Simulation summary

Calculations on Y2SiMoO8 (space group I-4) (+2.4% biaxial strain in the (001) plane) with r2SCAN meta-GGA yield an energy difference ΔE with respect to the unstrained lattice of 13.15 meV per atom and an average in-plane stress (tensile positive) of 7.243 GPa.
With HSE06 hybrid DFT, we obtain for Li2ZnPbO4 (space group I-42m) a mean atomic volume of 12.3 Å3/atom.